bare tetragonal W2N(001), of the β-Mo2N type, etch step *NH + HCl(g) → Cl (on 2 W) + *NH-H (HCl splitting its H-Cl bond; once the site has reacted with 1 HCl), 1.46 nm² cell / r2SCAN+rVV10 (remark: not checked against measurements; the product is barely a minimum; the reference surface relaxed to a lower form; the surface is metastable, as it has a lower form) / reaction energy (from the separated reactants to the product) -1.28 eV
TiSi2(131) surface step SiCl3I(ad) → SiCl3(ad) + I(ad) (Strukturbericht C54, Si/Ti-terminated, cell edges a < b < c) / rev-vdW-DF2 (remark: not checked against measurements; an adsorbate has partly split) / reaction energy (each species adsorbed separately) -1.26 eV
dissociation of adsorbed cyclo[C(CH3)(NCH3)N(CH3)SiH] into cyclo[C(CH3)(NCH3)N(CH3)Si]* and H* on Ni(111) / rev-vdW-DF2 (remark: not checked against measurements; a bond is so stretched that an adsorbate may be little more than its pieces) / reaction energy (each species adsorbed separately) -0.58 eV
the reaction Me-amd* → CH3CNCH3* + CH3N* on Al-terminated NiAl(100), Me-amd: N,N'-dimethylacetamidinate / optB88-vdW//rev-vdW-DF2 (remark: not checked against measurements) / reaction energy (each species adsorbed separately) -0.37 eV
Si(CH3)(CHCH2)* → SiCHCH2* + CH3* on the Al/Cu-terminated η2-CuAl(001) surface, indexed with b < c < a / r2SCAN+rVV10//rev-vdW-DF2 (remark: not checked against measurements) / reaction energy (each species adsorbed separately) 0.33 eV
surface reaction CH2CH_ads → CH2C_ads + H_ads on RuAl(110), Al/Ru termination / RPBE//rev-vdW-DF2 (remark: not checked against measurements) / reaction energy (each species adsorbed separately) -0.34 eV
reaction Pt(CH2CHCH2)* + H* → Pt* + CH3CHCH2* on Pt(111) / optB88-vdW//rev-vdW-DF2 (remark: this method puts whole depositions too far uphill) / reaction energy (each species adsorbed separately) 0.41 eV
BH3* + Cl* → BH2* + HCl* over Rh(211) at an Cl precoverage of 5.6 per nm², lateral cell area: 1.07 nm² / rev-vdW-DF2 (remark: not checked against measurements) / reaction energy (each species adsorbed separately) 0.14 eV
surface reaction CH2OH_ads → HCHO_ads + H_ads on Ti5Si3(0001), Si/Ti termination / optB88-vdW//rev-vdW-DF2 (remark: not checked against measurements; the program warned about an electronic state) / reaction energy (each species adsorbed separately) -1.91 eV
decomposition of surface-bound SiI3CH3 to surface-bound CH3 and SiI3 on silicon-terminated Mo5Si3(110) / r2SCAN+rVV10//rev-vdW-DF2 (remark: not checked against measurements) / reaction energy (each species adsorbed separately) -0.85 eV
CH3NH2* → CH3NH* + H* step on a θ-CuAl2(101) slab with mixed Al/Cu termination / rev-vdW-DF2 (remark: not checked against measurements) / reaction energy (each species adsorbed separately) -0.27 eV
SiFCH3* → SiCH3* + F* on Co/Si-terminated CoSi2(110) / r2SCAN+rVV10//rev-vdW-DF2 (remark: not checked against measurements) / reaction energy (each species adsorbed separately) -0.34 eV
loss of one I atom from adsorbed AlI4 to the surface, forming AlI3* and I*, on Al-terminated Al3Ti(110) / optB88-vdW//rev-vdW-DF2 (remark: this method puts whole depositions too far uphill; a pose with a barely broken bond is lower) / reaction energy (each species adsorbed separately) -0.92 eV
cleavage of SiH2Cl2* into SiH2Cl* and Cl* on the (100) face of Co/Si-terminated CoSi predosed with 2.6 acac per square nanometre, 1.56 nm² cell, acac: acetylacetonate / optB88-vdW//rev-vdW-DF2 (remark: not checked against measurements; it may split as it lands) / reaction energy (each species adsorbed separately) -0.38 eV
clean a-Al2O3 surface, etch step *AlCl + HCl(g) → *AlCl-Cl + H (on 1 Cl) (HCl splitting its H-Cl bond; once the site has reacted with 1 HCl), before the step the site Al has bonds of 1.71, 1.79 and 1.82 (to O) and 2.11 Å (to Cl), 1.11 nm² slab cell / r2SCAN+rVV10 (remark: not checked against measurements; one patch of a glass that a learned potential made; other bonds change too; the product isn't quite the equation's) / reaction energy (from the separated reactants to the product) -0.41 eV
surface reaction Hf(NH3)Br3_ads → Hf(NH2)Br3_ads + H_ads on HfN(100), Hf/N termination / r2SCAN+rVV10//rev-vdW-DF2 (remark: this method puts whole depositions too far uphill) / reaction energy (each species adsorbed separately) -1.97 eV
adsorbate-free In2O3(111) (bixbyite), ligand transfer O* + NbF5 → O-NbF4* + F*, which hands F to a top In atom (originally bonded to 5 O), A = 1.78 nm² per surface cell / HSE06-D3(BJ)//r2SCAN+rVV10 (remark: not checked against measurements; a halogen has also taken the site of a surface O; includes a rearrangement of the surface) / reaction energy (from the separated reactants to the product) -2.13 eV
amorphous La2Hf2O7, reaction La-O + HF → La-F + H-O of one molecule with one La-O bond, lowest found in a search over such bonds / r2SCAN+rVV10 (remark: this method missed its lab check on reaction energies; a learned potential made the glass; the search is unsure in glasses with a metal) / reaction energy (from the free gas and the empty glass, negative if favourable) -2.29 eV
reaction NH3* + O* → NH2* + OH* on Ir(111) precovered with 6.8 CN per nm², lateral cell area: 1.03 nm² / r2SCAN+rVV10//rev-vdW-DF2 (remark: not checked against measurements; the layer rearranges into a higher form than its reference, and a lower one may exist; the search may have missed a lower arrangement of the layer) / reaction energy (each species adsorbed separately) 0.82 eV
reaction ScI2(a) + H(a) → ScI(a) + HI(a) on Sc/Si-terminated (010) ScSi (axis setting c < a < b) / rev-vdW-DF2 (remark: this method puts whole depositions too far uphill) / reaction energy (each species adsorbed separately) 3.03 eV
amorphous SiOCN network in which 11% of the atoms are hydrogen (simulation cell Si40O40N18C10H14), reaction Si-C + HBr → Si-Br + H-C of one molecule with one Si-C bond, one typical scissile bond of 1.88 Å, first coordination shell of the attacked Si: 2 O, 1 N, 1 C, of the leaving C: 2 H, 2 Si at 106°, 106° and 129° from the bond / PBE0-D3(BJ) on r2SCAN+rVV10 geometries (remark: the same calculation in r2SCAN+rVV10 missed its lab check on reaction energies; the glass is a bond-switching model) / reaction energy (from the free gas and the empty glass, negative if favourable) 0.78 eV
amorphous CaMgSi2O6, reaction Mg-O + NH3 → Mg-NH2 + H-O of one molecule with one Mg-O bond, at one 1.96 Å bond picked as typical, with the attacked Mg bonded to 4 O, and the leaving O to 1 Si, 1 Mg and 1 Ca at angles of 104° and 127° to the bond / r2SCAN+rVV10 (remark: this method missed its lab check on reaction energies; a learned potential made the glass; other bonds change too; the search is unsure in glasses with a metal; the attacked bond doesn't fully break) / reaction energy (from the free gas and the empty glass, negative if favourable) 1.41 eV
amorphous SiOₓ with x = 1.75 (modelled as Si40O70), reaction Si-Si + HCl → Si-Cl + H-Si of one molecule with one Si-Si bond, at one 2.38 Å bond picked as typical, with the attacked Si bonded to 3 O and 1 Si, and the leaving Si to 3 O and 1 Si at angles of 107°, 108° and 118° to the bond / r2SCAN+rVV10 (remark: this method missed its lab check on reaction energies; the glass is a bond-switching model) / reaction energy (from the free gas and the empty glass, negative if favourable) 0.12 eV
the reaction ZrF2* → ZrF* + F* on Si-terminated ZrSi2(021) (axes c < a < b) / optB88-vdW//rev-vdW-DF2 (remark: this method puts whole depositions too far uphill) / reaction energy (each species adsorbed separately) 0.26 eV
SiH3Cl* → SiH3* + Cl* on Ru/Si-terminated RuSi(110) (CsCl-type) with 14.4 Si per nm² already adsorbed, lateral cell area: 0.97 nm² / optB88-vdW//rev-vdW-DF2 (remark: not checked against measurements; the surface itself rearranges) / reaction energy (each species adsorbed separately) -0.65 eV
β phase of the c(4×4) reconstruction of clean AlAs(001), reaction PH2C(CH3)3(g) → PHC(CH3)3* + H* (dissociative adsorption) at the two atoms of one dimer (bare As and bare As), centre dimer within its dimer block, A = 1.28 nm² / RPBE//r2SCAN+rVV10 (remark: not checked against measurements; other bonds change too) / reaction energy (from the separated reactants to the product) 1.64 eV
porous organosilicate glass (SiCOH) with two methyl groups to three Si (modelled as Si27C18O45H54), reaction Si-CH3 + HBr → Si-Br + CH4 of one molecule with one Si-CH3 bond, at one 1.84 Å bond picked for a low product, with the attacked Si bonded to 3 O and 1 C, and the leaving C to 3 H and 1 Si at angles of 110°, 111° and 111° to the bond / r2SCAN+rVV10 (remark: this method missed its lab check on reaction energies; the glass is a bond-switching model) / reaction energy (from the free gas and the empty glass, with the by-product removed to the gas, negative if favourable) -1.05 eV
acac elimination, SiH3OC(CH3)(CHC(CH3)(O))* → acac* + SiH3*, on Ni/Si-terminated NiSi(010) (b < a < c axis convention), acac: acetylacetonate / rev-vdW-DF2 (remark: not checked against measurements; a lower, chelated state may have been missed; a pose with a barely broken bond is lower) / reaction energy (each species adsorbed separately) -0.41 eV
elementary step SiI2N(CH3)2(ad) → N(CH3)2(ad) + SiI2(ad) on HfSi(210) terminated by Si atoms (axis order b < c < a) / r2SCAN+rVV10//rev-vdW-DF2 (remark: not checked against measurements) / reaction energy (each species adsorbed separately) 0.25 eV
F-terminated Ge(111) (one F per surface Ge atom), etch step H(g) → H (on the site's neighbour Ge), with the surface's Ge-Ge parted (the first reaction of H• near the Ge-Ge back bond of (*Ge)3GeF), 1.25 nm² slab model / RPBE//r2SCAN+rVV10 (remark: not checked against measurements; a state is metallic, and so sensitive to the k-mesh; a structure isn't fully relaxed) / reaction energy (from the separated reactants to the product) -1.12 eV
amorphous Al2SiO5, reaction Si-O + H2 → Si-H + H-O of one molecule with one Si-O bond, at one 1.64 Å bond picked as typical, with the attacked Si bonded to 4 O, and the leaving O to 1 Si and 2 Al at angles of 128° and 132° to the bond / PBE0-D3(BJ) on r2SCAN+rVV10 geometries (remark: the same calculation in r2SCAN+rVV10 missed its lab check on reaction energies; a learned potential made the glass; other bonds change too; the search is unsure in glasses with a metal) / reaction energy (from the free gas and the empty glass, negative if favourable) 1.35 eV
otherwise unpassivated InN(10-10) surface, reaction OH* + H* → O* + H2(g) (elimination from an adsorbed fragment; the group's H leaves with the other site's H) at two bonded surface atoms (In-OH and N-H), lateral cell area of 1.61 nm² / r2SCAN+rVV10 (remark: not checked against measurements; its electronic state is in doubt; the path's product lies well above the lowest; the surface rearranged as it relaxed) / reaction energy (to the adsorbed products, before desorption) 4.57 eV / desorption energy of the gaseous product 0.11 eV